Simulation summary

GaAl6BN8 (F-43m, cubic) (at 6 GPa) was studied in HSE06, where its calculated lowest direct band-gap energy E_dir equals 4.508 eV.
MgNbVO2F8 (Cm) was studied in SCAN (remark: doubtful: it includes the strain energy of another functional's geometry), where its formation energy from the elements equals -3.25 eV atom⁻¹.
Within AM05, ZrTiNi4Si4 (Cmmm, orthorhombic) is found to have a formation energy from the elements of -0.82 eV atom⁻¹.
A15 V3Au (Pm-3n, cubic) ((110) biaxial strain, ε = +1.6%) was studied in PBEsol (remark: without LO-TO splitting), where its highest optical phonon frequency at Γ equals 237 cm-1.